{"formula": "cubic S1 Sb1", "sg": "No. 216", "xc": "OFR2", "D(E) averaged from about 0.2 eV below to about 0.2 eV above EF [states/eV per atom]": 0.732, "average Fermi velocity [10⁵ m/s]": 6.054}
{"formula": "CrB-type NbB", "sg": "Cmcm", "case": "-2% uniaxial strain along [100]", "xc": "PBEsol", "D(E) averaged from about 0.2 eV below to about 0.2 eV above EF [states/eV per atom]": 0.238, "average Fermi velocity [10⁵ m/s]": 6.131, "E(ε) − E(0) [meV atom⁻¹]": 6.262, "uniaxial stress (+ tensile, − compressive) [GPa]": -9.034}
{"formula": "tetragonal Mo1 Nb5", "sg": "No. 123", "case": "+3.6% shear, axes [001] and [110]", "xc": "OFR2", "D(E) averaged from about 0.2 eV below to about 0.2 eV above EF [states/eV per atom]": 1.173, "E(ε) − E(0) [meV atom⁻¹]": 1.879, "τ [GPa]": 1.042}
{"formula": "Sc3RuIr2Al3", "sg": "P-62m", "case": "on the lattice of Sc3RuIr2Ga3", "xc": "LAK", "remark": "doubtful", "D(E) averaged from about 0.2 eV below to about 0.2 eV above EF [states/eV per atom]": 0.723}
{"formula": "cubic Co3 Fe1 N1", "sg": "No. 221", "case": "-1.2% axial strain in the [110] direction", "xc": "r2SCAN+SOC", "D(E) averaged from about 0.2 eV below to about 0.2 eV above EF [states/eV per atom]": 0.593, "maximum spin magnetic moment on a single atom [μ_B]": 3.225, "max. abs. orbital moment on a single atom [μ_B]": 0.064}
{"formula": "Mg6MnAs2", "sg": "P-62m", "case": "-0.75% uniaxial strain along [0001]", "xc": "TM", "D(E) averaged from about 0.2 eV below to about 0.2 eV above EF [states/eV per atom]": 0.523, "spin polarisation in the vicinity of the Fermi level [%]": -57.68, "maximum spin magnetic moment on a single atom [μ_B]": 3.609, "E(ε) − E(0) [meV atom⁻¹]": 0.189, "uniaxial stress (+ tensile, − compressive) [GPa]": -0.488}
{"formula": "trigonal S5 Sn1 Te1 V2", "sg": "No. 156", "case": "with the lattice vectors of SnMo2S5Te", "xc": "LDA", "D(E) averaged from about 0.2 eV below to about 0.2 eV above EF [states/eV per atom]": 0.542, "spin polarisation in the vicinity of the Fermi level [%]": -37.70, "maximum spin magnetic moment on a single atom [μ_B]": 0.553}
{"formula": "orthorhombic Ni1 Ru3", "sg": "No. 25", "case": "(001) plane strained biaxially by +0.75%", "xc": "r²SCAN", "D(E) averaged from about 0.2 eV below to about 0.2 eV above EF [states/eV per atom]": 0.982, "average Fermi velocity [10⁵ m/s]": 3.679, "E(ε) − E(0) [meV atom⁻¹]": 2.315, "avg. in-plane stress (+ = tension) [GPa]": 4.229}
{"formula": "YO", "sg": "Fm-3m", "xc": "GW (G₀W₀@PBE)", "D(E) averaged from about 0.2 eV below to about 0.2 eV above EF [states/eV per atom]": 0.409, "average Fermi velocity [10⁵ m/s]": 8.356}
{"formula": "hexagonal Au1 In1 Nb1", "sg": "No. 194", "xc": "r²SCAN", "D(E) averaged from about 0.2 eV below to about 0.2 eV above EF [states/eV per atom]": 0.858, "G_Hill [GPa]": 44.33, "E_Hill [GPa]": 121.1, "second-order elastic constant C11 [GPa]": 216.1, "second-order elastic constant C12 [GPa]": 164.3, "second-order elastic constant C13 [GPa]": 93.59}
{"formula": "rhombohedral Ge4 Ni2 Pt1", "sg": "No. 166", "case": "(0001) in-plane biaxial strain of +2.4%, no out-of-plane cell relaxation", "xc": "HSE06", "D(E) averaged from about 0.2 eV below to about 0.2 eV above EF [states/eV per atom]": 0.272, "E(ε) − E(0) [meV atom⁻¹]": 17.02, "avg. in-plane stress (+ = tension) [GPa]": 7.042}
{"formula": "monoclinic In2 K1 O2 Tl1", "sg": "No. 8", "xc": "MS-PBEl", "D(E) averaged from about 0.2 eV below to about 0.2 eV above EF [states/eV per atom]": 0.111}